Relaxed structures from a DFT study of these cases:
- an O vacancy with added H near the interface of HfO2/SiO2 on Si(001) (model 2)
- an O vacancy near the interface of HfO2/SiO2 on Si(001) (model 2)

They can include metastable forms and reference structures, such as a clean host or a free molecule. Learned potentials proposed many of the starting structures, and made any amorphous part.

A periodic cell (H4Hf33O129Si122, charge -2), relaxed in r2SCAN:
288
Lattice="10.8885 0 0 0 10.8885 0 -0.2638 -0.329 39.0348" pbc="T T T"
O 7.949 8.007 0.206
O 2.754 8.083 0.254
O 2.668 2.598 0.356
Si 1.663 6.914 0.625
Si 9.026 9.188 0.594
Si 7.364 1.644 0.67
Si 6.84 6.902 0.712
Si 1.58 1.448 0.772
Si 8.976 3.453 0.761
Si 3.75 3.727 0.834
Si 3.848 9.206 0.776
Si 10.785 8.041 1.765
Si 5.473 2.54 1.885
Si 8.027 5.26 1.939
Si 10.778 2.551 1.994
Si 2.627 5.335 2.098
Si 5.371 8.054 2.116
Si 2.675 10.748 2.07
Si 8.102 10.779 2.072
Si 9.467 6.66 3.233
Si 4.101 1.226 3.347
Si 1.222 9.362 3.299
Si 9.524 1.172 3.429
Si 6.697 3.938 3.359
Si 1.214 3.965 3.379
Si 4.024 6.656 3.444
Si 6.707 9.457 3.436
Si 2.674 2.603 4.658
Si 8.104 2.581 4.687
Si 10.768 5.338 4.71
Si 2.607 8.04 4.693
Si 8.126 8.027 4.654
Si 5.37 5.28 4.759
Si 10.85 10.703 4.76
Si 5.358 10.781 4.797
Si 1.339 1.226 6.049
Si 6.758 6.676 6.05
Si 6.752 1.259 6.1
Si 3.993 3.939 6.1
Si 9.431 3.954 6.074
Si 1.27 6.679 6.068
Si 3.965 9.393 6.09
Si 9.454 9.363 6.09
Si -0.047 2.59 7.381
Si 5.388 2.611 7.447
Si 2.634 5.324 7.422
Si 8.088 5.323 7.428
Si 5.365 8.021 7.397
Si 10.817 8.02 7.44
Si 8.095 10.752 7.424
Si 2.645 10.767 7.451
Si 4.032 1.234 8.785
Si 9.476 1.24 8.759
Si 1.286 3.953 8.778
Si 6.739 3.988 8.82
Si 4.002 6.681 8.792
Si 9.447 6.671 8.796
Si 1.281 9.389 8.801
Si 6.728 9.374 8.77
Si 2.685 2.619 10.106
Si 8.155 2.631 10.12
Si 10.797 5.302 10.13
Si 8.089 8.031 10.141
Si 5.376 10.739 10.112
Si 10.769 10.726 10.128
Si 5.36 5.343 10.17
Si 2.66 8.056 10.155
Si 1.296 1.22 11.374
Si 6.784 1.223 11.395
Si 4.025 3.959 11.528
Si 1.247 6.683 11.471
Si 6.731 6.712 11.544
Si 4.032 9.418 11.531
Si 9.404 9.386 11.549
Si 9.476 3.985 11.566
Si 2.612 -0.079 12.781
Si 5.47 2.541 12.762
Si 0.034 2.558 12.775
Si 2.62 5.353 12.814
Si 8.032 -0.091 12.863
Si 8.053 5.333 12.925
Si 10.769 8 12.872
Si 5.422 8.121 12.927
Si 9.519 1.233 14.105
Si 4.015 1.282 14.098
Si 1.286 9.411 14.137
Si 1.373 3.885 14.188
Si 4.011 6.712 14.164
Si 6.737 3.854 14.258
Si 9.356 6.734 14.339
Si 6.646 9.6 14.406
Si 4.951 4.93 15.333
Si 10.544 4.958 15.339
Si 3.372 3.156 15.36
Si 10.644 10.582 15.449
Si 8.411 2.703 15.525
Si 2.849 8.286 15.455
Si 8.294 8.492 15.666
Si 4.868 10.713 15.757
O 9.443 3.904 15.948
O 9.529 9.508 16.049
O 3.85 9.437 16.089
H 0.388 0.335 16.639
O 0.518 5.379 16.643
O 2.13 7.553 16.735
H 5.254 5.239 16.764
O 8.108 1.88 16.92
O 3.758 2.657 16.921
O 7.606 8.23 17.167
Si 1.211 6.498 17.506
Si 4.587 1.484 17.69
O -0.001 7.322 18.194
Si 7.601 1.378 18.366
O 6.028 1.849 18.429
O 7.592 10.629 18.437
O 2.109 5.624 18.553
Si 7.599 9.022 18.576
O 3.558 1.368 19.014
O 3.927 7.368 19.112
O 8.893 8.558 19.447
O 4.202 9.894 19.39
O 8.576 1.965 19.547
O 6.357 8.467 19.502
Si 10.35 7.862 19.595
Si 3.062 6.144 19.725
Si 4.789 8.485 19.891
Si 3.64 0.285 20.174
O 4.14 5.101 20.289
O 0.582 8.739 20.297
O 10.431 3.76 20.562
O 9.971 6.552 20.551
Si 9.609 2.348 20.778
O 6.754 5.782 20.771
O 2.232 -0.146 20.921
O 2.021 6.544 20.938
O 10.709 1.11 20.964
Si 5.399 5.083 21.301
O 4.583 0.665 21.43
O 4.288 8.34 21.451
O 5.58 3.535 21.688
Hf 8.255 6.692 21.669
Hf 1.95 8.491 21.735
O 6.981 10.44 21.679
Hf 0.235 5.211 21.8
Si 1.013 0.525 21.884
O 8.764 2.41 22.176
O 9.126 8.612 22.196
Si 5.693 0.203 22.473
Si 7.739 9.357 22.634
O 6.85 7.954 22.658
O 0.684 10.009 22.681
O 9.182 5.427 22.792
O 5.071 5.737 22.811
O 1.65 1.586 22.879
O 0.565 7.355 22.984
O -0.012 3.704 23.063
O 2.034 5.003 23.133
O 6.093 1.47 23.419
O 2.929 8.185 23.542
Hf 5.407 3.473 23.622
Hf 4.928 7.695 23.618
O 5.416 9.979 23.665
Hf 9.108 3.309 23.905
Hf 10.343 8.875 24.031
O 8.238 10.113 23.979
Hf 1.621 3.176 24.11
O 3.675 2.743 24.303
O 7.195 3.974 24.269
Hf 1.938 6.553 24.472
O 8.919 7.756 24.998
Hf 6.707 0.328 25.183
O 8.269 1.842 25.249
O -0.121 2.402 25.201
O 3.796 6.507 25.182
O 0.626 5.22 25.35
O 6.124 7.474 25.3
O 0.096 10.257 25.422
O 0.646 7.825 25.644
O 5.206 4.311 25.859
O 9.089 4.466 25.916
O 5.831 1.899 26.102
O 2.057 3.341 26.132
Hf 9.941 6.341 26.114
Hf 9.806 0.818 26.267
Hf 3.912 2.652 26.414
Hf 7.167 3.554 26.383
Hf 7.451 8.536 26.495
O 5.709 10.004 26.451
O 8.222 10.448 26.513
Hf 5.147 6.229 26.745
Hf 0.224 3.705 27.007
Hf 1.2 9.422 27.143
O 3.304 0.863 27.19
O 3.082 8.706 27.289
O 6.837 5.192 27.522
O 8.922 7.504 27.504
O 9.721 2.313 27.668
O 0.036 0.026 27.885
O -0.165 5.545 27.859
O 6.191 7.723 27.872
Hf 4.505 10.049 28.134
O 3.797 6.085 28.235
O 7.228 2.754 28.294
O 3.848 3.356 28.326
O 1.109 2.668 28.503
O 0.736 8.043 28.507
Hf 2.821 1.697 29.144
O 6.455 10.043 29.091
Hf 2.715 7.596 29.236
O 2.355 10.22 29.193
Hf 9.91 7.1 29.291
O 4.633 0.808 29.368
Hf 10.474 1.356 29.431
Hf 7.154 4.459 29.51
O 8.6 0.697 29.612
Hf 6.603 1.234 29.56
O 8.868 5.403 29.735
O 4.403 8.548 29.672
Hf 6.358 8.057 29.919
Hf 4.091 4.642 29.987
O 5.89 5.96 29.989
O 8.503 8.357 30.103
O 5.657 3.141 30.26
O 1.411 1.225 30.515
O 2.68 5.938 30.499
O 2.89 3.152 30.812
O 10.48 10.401 30.796
O 10.452 2.826 31.031
O -0.178 6.425 31.003
O 1.846 8.191 31.044
Hf 1.615 10.163 31.176
Hf 8.504 10.268 31.245
O 7.835 3.787 31.371
O 7.025 1.079 31.498
Hf 9.684 4.698 31.566
O 6.742 9.189 31.678
Hf 1.348 2.687 32.024
O 3.362 10.388 32.048
O 4.924 4.678 32.137
Hf 1.544 6.508 32.237
Hf 6.147 2.841 32.322
O 0.795 4.563 32.47
O 5.415 7.368 32.546
O 1.108 0.71 32.925
O 4.725 1.564 32.901
Si 4.747 5.97 33.133
Si 6.175 8.698 33.126
O 8.831 10.325 33.22
Si 4.18 0.107 33.289
O 9.001 5.376 33.272
O 3.188 6.245 33.329
O 0.59 7.596 33.581
O 5.259 9.866 33.761
O 6.564 3.323 34.181
O 7.397 8.408 34.158
Si 1.657 0.91 34.441
O 1.585 2.61 34.38
O 5.611 5.755 34.469
O 3.145 0.33 34.556
Si 8.54 9.523 34.604
Si 9.246 5.146 34.843
O 10.198 3.817 34.988
Si 0.049 7.643 35.09
Si 6.396 4.545 35.209
O 9.92 8.902 35.205
Si 0.805 3.571 35.534
O 10.04 6.365 35.508
O 0.761 0.396 35.664
O 7.88 4.985 35.676
O 1.632 4.91 35.766
O 7.899 10.374 35.839
O 1.341 7.543 36.097
O 5.494 4.276 36.513
Si 1.941 6.174 36.768
O 0.731 2.67 36.867
O 3.56 6.183 36.931
Si 0.23 1.13 37.031
O 9.519 1.076 37.083
Si 8.347 -0.027 37.324
Si 4.695 5.198 37.581
O 7.126 0.685 38.135
O 1.159 5.903 38.17
O 8.999 9.646 38.194
O 0.853 0.475 38.354
H 9.095 3.507 38.408
O 5.768 6.077 38.405
O 3.94 4.125 38.491
H 4.218 9.475 38.605

A periodic cell (H4Hf33O129Si122, charge -1, net moment 1 μB), relaxed in r2SCAN:
288
Lattice="10.8885 0 0 0 10.8885 0 -0.2638 -0.329 39.0348" pbc="T T T"
O 7.952 8.009 0.207
O 2.752 8.084 0.26
O 2.669 2.599 0.362
Si 1.66 6.913 0.622
Si 9.028 9.194 0.587
Si 7.365 1.65 0.664
Si 6.842 6.903 0.703
Si 1.582 1.446 0.763
Si 8.979 3.459 0.752
Si 3.749 3.732 0.828
Si 3.848 9.207 0.768
Si 10.784 8.043 1.762
Si 5.471 2.545 1.88
Si 8.03 5.261 1.934
Si 10.778 2.552 1.986
Si 2.625 5.335 2.097
Si 5.372 8.054 2.109
Si 2.676 10.748 2.066
Si 8.1 10.781 2.067
Si 9.467 6.661 3.229
Si 4.1 1.227 3.341
Si 1.223 9.363 3.294
Si 9.523 1.172 3.422
Si 6.698 3.941 3.353
Si 1.212 3.964 3.374
Si 4.026 6.656 3.438
Si 6.705 9.458 3.429
Si 2.672 2.601 4.659
Si 8.103 2.58 4.688
Si 10.766 5.338 4.708
Si 2.608 8.038 4.693
Si 8.122 8.028 4.654
Si 5.37 5.278 4.758
Si 10.848 10.703 4.757
Si 5.355 10.782 4.794
Si 1.335 1.223 6.048
Si 6.756 6.675 6.049
Si 6.749 1.256 6.098
Si 3.992 3.939 6.098
Si 9.431 3.954 6.072
Si 1.268 6.676 6.066
Si 3.965 9.393 6.088
Si 9.453 9.364 6.088
Si -0.05 2.587 7.385
Si 5.386 2.607 7.449
Si 2.631 5.322 7.425
Si 8.085 5.32 7.431
Si 5.363 8.02 7.401
Si 10.815 8.018 7.442
Si 8.092 10.75 7.427
Si 2.643 10.764 7.453
Si 4.03 1.231 8.786
Si 9.472 1.236 8.761
Si 1.282 3.951 8.78
Si 6.735 3.986 8.822
Si 4 6.679 8.794
Si 9.446 6.668 8.797
Si 1.277 9.387 8.803
Si 6.725 9.373 8.774
Si 2.681 2.614 10.11
Si 8.15 2.626 10.127
Si 10.794 5.298 10.134
Si 8.086 8.027 10.146
Si 5.373 10.736 10.118
Si 10.766 10.724 10.133
Si 5.357 5.341 10.174
Si 2.656 8.052 10.162
Si 1.292 1.216 11.378
Si 6.781 1.217 11.402
Si 4.022 3.955 11.529
Si 1.245 6.676 11.476
Si 6.727 6.707 11.546
Si 4.03 9.414 11.536
Si 9.472 3.981 11.57
Si 9.402 9.381 11.552
Si 2.607 -0.083 12.788
Si 5.464 2.537 12.769
Si 0.029 2.552 12.783
Si 2.616 5.348 12.822
Si 8.029 -0.098 12.873
Si 8.046 5.327 12.931
Si 10.767 7.994 12.879
Si 5.422 8.117 12.934
Si 9.515 1.226 14.113
Si 4.009 1.278 14.104
Si 1.282 9.407 14.143
Si 1.363 3.882 14.197
Si 4.01 6.707 14.168
Si 6.729 3.85 14.265
Si 9.348 6.731 14.341
Si 6.641 9.595 14.417
Si 4.946 4.927 15.344
Si 10.529 4.953 15.342
Si 3.367 3.152 15.37
Si 8.401 2.692 15.533
Si 2.846 8.279 15.458
Si 10.643 10.577 15.46
Si 8.292 8.485 15.678
Si 4.863 10.709 15.763
O 9.429 3.897 15.948
O 3.847 9.43 16.089
O 9.527 9.502 16.053
O 0.499 5.376 16.644
H 0.385 0.33 16.65
O 2.126 7.542 16.732
H 5.245 5.234 16.774
O 8.101 1.865 16.925
O 3.766 2.654 16.924
O 7.614 8.214 17.18
Si 1.201 6.492 17.502
Si 4.584 1.472 17.691
O -0.009 7.33 18.181
Si 7.599 1.358 18.372
O 6.024 1.823 18.436
O 7.604 10.609 18.446
O 2.094 5.604 18.54
Si 7.593 9.004 18.59
O 3.543 1.348 19
O 3.935 7.327 19.08
O 4.168 9.865 19.359
O 8.574 1.943 19.55
O 6.34 8.464 19.505
O 8.866 8.511 19.487
Si 10.349 7.848 19.59
Si 3.063 6.112 19.704
Si 4.767 8.462 19.863
Si 3.635 0.262 20.157
O 4.139 5.063 20.263
O 0.569 8.734 20.295
O 9.988 6.534 20.54
O 10.433 3.719 20.569
O 6.753 5.756 20.739
Si 9.611 2.307 20.78
O 2.237 -0.174 20.927
O 2.028 6.524 20.917
O 10.712 1.07 20.958
Si 5.402 5.051 21.271
O 4.601 0.647 21.389
O 4.248 8.318 21.417
Hf 8.248 6.686 21.62
O 5.596 3.506 21.67
Hf 1.968 8.464 21.702
Hf 0.222 5.182 21.792
O 6.991 10.441 21.752
Si 1.013 0.492 21.883
O 8.771 2.352 22.183
O 9.098 8.629 22.271
Si 5.653 0.178 22.489
O 6.804 7.901 22.603
O 9.152 5.409 22.741
Si 7.671 9.302 22.695
O 0.688 9.976 22.686
O 5.059 5.697 22.786
O 1.64 1.56 22.881
O 0.567 7.305 22.964
O -0.035 3.702 23.083
O 2.032 4.963 23.113
O 6.021 1.443 23.456
O 2.901 8.148 23.518
Hf 5.388 3.509 23.604
Hf 4.905 7.691 23.599
O 5.305 9.928 23.625
Hf 9.089 3.268 23.905
Hf 10.402 8.798 24.014
Hf 1.6 3.146 24.11
O 7.997 9.938 24.15
O 3.669 2.773 24.311
O 7.185 3.945 24.263
Hf 1.956 6.505 24.451
O 8.965 7.668 24.95
Hf 6.645 0.365 25.228
O -0.142 2.361 25.196
O 3.809 6.511 25.171
O 8.251 1.813 25.254
O 0.645 5.181 25.347
O 6.135 7.493 25.252
O 0.04 10.202 25.418
O 0.668 7.781 25.609
O 5.212 4.355 25.852
O 9.087 4.443 25.9
O 5.816 1.94 26.147
O 2.03 3.295 26.135
Hf 9.972 6.297 26.114
Hf 9.793 0.792 26.288
Hf 3.914 2.729 26.414
Hf 7.163 3.578 26.389
Hf 7.529 8.536 26.378
O 5.672 10.018 26.429
O 8.191 10.468 26.573
Hf 5.17 6.282 26.744
Hf 0.21 3.669 27.013
Hf 1.192 9.383 27.147
O 3.094 8.771 27.221
O 3.342 0.957 27.266
O 6.844 5.214 27.518
O 8.977 7.537 27.454
O 9.725 2.287 27.678
O 6.301 7.76 27.802
O 0.07 0.024 27.881
O 10.699 5.504 27.859
Hf 4.482 10.115 28.13
O 3.838 6.193 28.247
O 7.234 2.777 28.296
O 3.865 3.492 28.317
O 1.107 2.699 28.528
O 0.748 7.972 28.47
O 6.46 10.115 29.06
Hf 2.896 1.879 29.179
O 2.325 10.012 29.207
Hf 9.923 7.095 29.285
Hf 2.723 7.707 29.276
O 4.602 0.824 29.447
Hf 10.517 1.349 29.447
Hf 7.164 4.476 29.511
Hf 6.602 1.257 29.575
O 4.471 8.593 29.632
O 8.615 0.753 29.654
O 8.873 5.417 29.74
Hf 6.427 8.123 29.835
Hf 4.134 4.777 30.003
O 5.941 6.028 29.979
O 8.56 8.414 30.054
O 5.645 3.189 30.253
O 1.511 1.231 30.495
O 2.716 6.027 30.526
O 2.896 3.269 30.81
O 10.506 10.459 30.805
O 10.494 2.817 31.041
O -0.163 6.413 30.993
O 1.814 8.207 31.095
Hf 1.638 10.175 31.198
Hf 8.526 10.302 31.259
O 7.847 3.776 31.355
O 6.995 1.089 31.516
Hf 9.699 4.69 31.566
O 6.792 9.156 31.657
Hf 1.386 2.708 32.031
O 4.956 4.755 32.129
O 3.389 10.359 32.065
Hf 6.131 2.875 32.314
Hf 1.542 6.512 32.264
O 0.796 4.565 32.486
O 5.34 7.446 32.632
O 4.649 1.637 32.842
O 1.143 0.73 32.922
Si 6.188 8.743 33.122
Si 4.739 6.012 33.17
O 8.851 10.347 33.228
Si 4.199 0.153 33.271
O 9.007 5.36 33.271
O 3.167 6.214 33.373
O 0.572 7.596 33.593
O 5.352 9.988 33.727
O 6.541 3.322 34.179
O 7.405 8.431 34.156
Si 1.686 0.925 34.441
O 1.604 2.623 34.384
O 5.62 5.765 34.489
O 3.178 0.353 34.556
Si 8.546 9.539 34.608
Si 9.248 5.137 34.845
O 10.207 3.814 34.995
Si 0.036 7.645 35.103
Si 6.393 4.541 35.213
O 9.918 8.912 35.222
Si 0.815 3.575 35.537
O 10.025 6.366 35.514
O 0.783 0.402 35.657
O 7.883 4.961 35.677
O 1.634 4.918 35.769
O 7.901 10.393 35.839
O 1.331 7.548 36.108
O 5.49 4.271 36.519
Si 1.94 6.181 36.768
O 0.748 2.671 36.869
O 3.56 6.193 36.933
Si 0.246 1.131 37.022
O 9.535 1.08 37.083
Si 8.356 -0.015 37.32
Si 4.693 5.204 37.575
O 7.135 0.697 38.133
O 1.161 5.9 38.172
O 9 9.654 38.193
O 0.865 0.47 38.347
H 9.094 3.51 38.398
O 5.77 6.08 38.4
O 3.933 4.137 38.492
H 4.215 9.476 38.595

A periodic cell (H4Hf33O129Si122, charge +2), relaxed in r2SCAN:
288
Lattice="10.8885 0 0 0 10.8885 0 -0.2638 -0.329 39.0348" pbc="T T T"
O 7.962 8.032 0.22
O 2.761 8.122 0.262
O 2.672 2.626 0.372
Si 7.375 1.671 0.637
Si 1.676 6.94 0.587
Si 9.04 9.218 0.571
Si 8.987 3.49 0.729
Si 6.844 6.926 0.682
Si 3.858 9.247 0.749
Si 1.582 1.474 0.754
Si 3.761 3.759 0.81
Si 10.8 8.071 1.747
Si 5.483 2.573 1.869
Si 8.039 5.29 1.923
Si 10.783 2.592 1.979
Si 2.639 5.369 2.08
Si 5.381 8.089 2.092
Si 2.687 10.784 2.062
Si 8.116 10.814 2.055
Si 9.476 6.697 3.216
Si 4.109 1.266 3.337
Si 6.706 3.976 3.342
Si 1.231 9.397 3.283
Si 9.53 1.212 3.413
Si 1.223 4.006 3.359
Si 4.035 6.694 3.421
Si 6.716 9.493 3.409
Si 2.679 2.645 4.661
Si 8.113 2.623 4.689
Si 10.78 5.379 4.701
Si 2.621 8.077 4.689
Si 8.132 8.072 4.65
Si 5.382 5.322 4.753
Si -0.03 10.745 4.753
Si 5.375 10.817 4.785
Si 6.765 6.72 6.048
Si 1.34 1.267 6.053
Si 6.766 1.289 6.097
Si 4.005 3.987 6.099
Si 9.445 4.002 6.068
Si 1.279 6.716 6.062
Si 3.983 9.436 6.078
Si 9.464 9.409 6.088
Si -0.044 2.638 7.405
Si 5.397 2.639 7.448
Si 2.643 5.375 7.442
Si 8.102 5.371 7.435
Si 5.376 8.074 7.412
Si 10.83 8.062 7.446
Si 2.663 10.811 7.454
Si 8.119 10.806 7.451
Si 4.031 1.285 8.801
Si 9.491 1.296 8.808
Si 1.287 4.007 8.797
Si 6.753 4.017 8.806
Si 4.007 6.743 8.812
Si 9.461 6.72 8.808
Si 1.297 9.438 8.799
Si 6.733 9.44 8.784
Si 5.383 -0.079 10.149
Si 2.679 2.664 10.149
Si 5.364 5.357 10.147
Si 8.152 2.693 10.182
Si 10.809 5.358 10.171
Si 2.653 8.119 10.206
Si 8.105 8.098 10.153
Si -0.053 10.786 10.163
Si 1.333 1.274 11.475
Si 6.755 1.302 11.464
Si 4.023 4.018 11.544
Si 1.251 6.732 11.53
Si 6.753 6.7 11.478
Si 9.459 9.452 11.543
Si 9.516 4.031 11.624
Si 4.045 9.491 11.571
Si 8.114 0.005 12.845
Si 5.406 8.045 12.84
Si 0.044 2.587 12.906
Si 5.445 2.649 12.866
Si 2.621 5.383 12.876
Si 8.074 5.422 12.938
Si 10.777 8.072 12.935
Si 2.692 0.023 12.952
Si 3.991 6.759 14.209
Si 1.274 9.512 14.201
Si 6.766 9.481 14.155
Si 9.465 1.329 14.258
Si 1.384 3.953 14.304
Si 6.74 4.004 14.285
Si 4.001 1.554 14.382
Si 9.325 6.817 14.39
Si 4.955 10.51 15.143
Si 10.508 5.048 15.37
Si 5.026 5.089 15.448
Si 2.826 8.35 15.492
Si 10.642 10.674 15.544
Si 8.315 2.861 15.647
Si 8.269 8.585 15.746
Si 3.372 3.419 15.783
O 3.973 9.49 15.944
O 9.437 3.997 16.045
O 9.512 9.589 16.071
O 0.583 5.604 16.53
H 0.387 0.386 16.75
H 5.426 5.494 16.83
O 2.142 7.782 16.858
O 7.745 2.193 17.032
O 7.458 8.568 17.182
O 3.652 3.239 17.454
Si 1.164 6.68 17.521
O -0.123 7.414 18.152
O 7.274 0.071 18.523
Si 7.389 1.719 18.544
O 2.101 5.717 18.451
Si 7.482 9.333 18.63
O 5.912 2.494 18.864
Si 4.371 3.011 18.873
O 4.076 7.301 19.14
O 4.018 10.143 19.199
O 8.859 8.846 19.372
O 6.224 8.715 19.474
O 3.444 1.924 19.633
O 8.534 2.147 19.59
Si 3.12 6.084 19.619
Si 10.227 7.959 19.578
O 4.225 4.694 19.809
Si 4.633 8.71 19.769
Si 3.548 0.421 20.246
O 0.581 8.678 20.259
O 9.835 6.605 20.462
O 10.434 3.817 20.563
O 6.783 5.52 20.716
Si 9.585 2.437 20.837
O 2.137 -0.074 20.898
O 2.183 6.444 20.892
O 10.626 1.151 21.008
Si 5.356 5.01 21.244
O 4.056 8.664 21.287
O 4.607 0.561 21.442
O 6.996 10.279 21.638
Hf 8.212 6.56 21.664
Hf 1.95 8.493 21.703
O 5.314 3.528 21.823
Hf 0.25 5.223 21.846
Si 0.932 0.531 21.911
O 8.695 2.49 22.194
O 9.125 8.494 22.197
O 4.779 6.062 22.314
Si 5.702 -0.007 22.433
O 6.823 7.831 22.603
Si 7.74 9.214 22.623
O 0.631 9.973 22.65
O 9.209 5.408 22.819
O 1.591 1.545 22.934
O 0.577 7.279 22.924
O -0.02 3.668 23.039
O 2.017 4.964 23.102
O 6.201 1.257 23.331
O 2.903 8.157 23.505
Hf 4.899 7.676 23.608
O 5.366 9.818 23.625
Hf 5.459 3.086 23.734
Hf 9.114 3.334 23.946
Hf 10.376 8.805 24.042
O 8.153 9.979 23.987
Hf 1.599 3.159 24.135
O 7.158 3.978 24.226
O 3.62 2.687 24.313
Hf 1.959 6.509 24.442
O 8.954 7.688 24.986
O 3.842 6.457 25.098
Hf 6.767 0.276 25.192
O -0.124 2.39 25.223
O 8.275 1.813 25.251
O 0.638 5.167 25.318
O 6.145 7.442 25.27
O 0.085 10.212 25.415
O 0.664 7.775 25.579
O 5.786 1.935 25.799
O 5.19 4.272 25.888
O 9.069 4.46 25.892
Hf 9.982 6.3 26.123
O 2.06 3.326 26.155
Hf 9.827 0.795 26.287
Hf 7.16 3.567 26.371
O 5.74 9.997 26.427
Hf 3.887 2.632 26.452
Hf 7.47 8.465 26.481
O 8.252 10.394 26.489
Hf 5.146 6.2 26.74
Hf 0.235 3.661 27.049
O 3.349 0.829 27.196
Hf 1.232 9.419 27.179
O 3.104 8.662 27.261
O 6.854 5.189 27.504
O 8.934 7.464 27.488
O 9.708 2.301 27.685
O 0.047 0.02 27.88
O -0.148 5.505 27.856
O 6.197 7.707 27.852
Hf 4.516 9.998 28.137
O 7.125 2.689 28.213
O 3.8 6.046 28.212
O 3.851 3.314 28.352
O 1.121 2.617 28.512
O 0.734 8.002 28.47
O 6.456 10.003 29.085
Hf 2.834 1.655 29.179
Hf 2.714 7.552 29.228
O 2.334 10.161 29.151
Hf 9.902 7.075 29.306
O 4.626 0.74 29.394
Hf 10.471 1.323 29.458
Hf 7.152 4.411 29.498
O 8.59 0.681 29.602
Hf 6.591 1.189 29.573
O 8.865 5.369 29.712
O 4.404 8.503 29.661
Hf 6.359 8.019 29.936
Hf 4.096 4.601 30.013
O 5.903 5.911 29.968
O 8.495 8.32 30.091
O 5.665 3.092 30.26
O 1.42 1.176 30.527
O 2.682 5.902 30.489
O 2.897 3.105 30.824
O 10.471 10.377 30.779
O 10.459 2.787 31.034
O -0.177 6.389 30.993
O 1.838 8.153 31.019
Hf 1.599 10.119 31.195
O 7.842 3.741 31.34
Hf 8.495 10.25 31.252
O 7.032 1.037 31.506
Hf 9.686 4.662 31.556
O 6.745 9.162 31.671
Hf 1.35 2.651 32.039
O 3.353 10.358 32.037
O 4.929 4.643 32.127
Hf 1.547 6.477 32.234
Hf 6.154 2.8 32.331
O 0.799 4.532 32.466
O 5.438 7.329 32.514
O 1.095 0.667 32.931
O 4.731 1.526 32.895
Si 4.757 5.942 33.118
Si 6.177 8.664 33.12
O 8.837 10.306 33.214
Si 4.178 0.07 33.283
O 8.998 5.337 33.256
O 3.198 6.226 33.313
O 0.594 7.6 33.551
O 5.248 9.822 33.749
O 6.574 3.298 34.182
O 7.4 8.389 34.156
Si 1.658 0.874 34.441
O 1.591 2.577 34.373
O 5.618 5.733 34.457
O 3.144 0.293 34.55
Si 8.541 9.505 34.595
Si 9.257 5.124 34.828
O 10.212 3.798 34.984
Si 0.052 7.636 35.062
Si 6.414 4.53 35.197
O 9.919 8.889 35.203
Si 0.821 3.555 35.519
O 10.058 6.348 35.478
O 0.764 0.375 35.675
O 7.895 4.971 35.67
O 1.654 4.894 35.754
O 7.904 10.375 35.826
O 1.348 7.539 36.069
O 5.516 4.277 36.516
Si 1.953 6.175 36.727
O 0.753 2.666 36.865
O 3.571 6.199 36.913
Si 0.235 1.134 37.018
O 9.521 1.099 37.088
Si 8.352 -0.009 37.294
Si 4.708 5.217 37.548
O 7.131 0.7 38.125
O 1.183 5.92 38.152
O 9.005 9.673 38.186
O 0.846 0.487 38.363
H 9.111 3.554 38.384
O 5.772 6.102 38.392
O 3.952 4.159 38.485
H 4.226 9.523 38.584
